First-principles data

With PET-OMat-S (machine-learned potential), we obtain for NaLiB2O4 (I-4) (-3.6% uniaxial strain along [110], other dimensions held) an energy relative to the unstrained structure of 8.677 meV/atom and a uniaxial tensile stress (negative in compression) of -9.611 GPa.
Calculations on Na2Si2O5 (Ccc2) ((001)-plane biaxial strain: +1%) with HSE06@PBE yield a calculated band gap of 6.23 eV.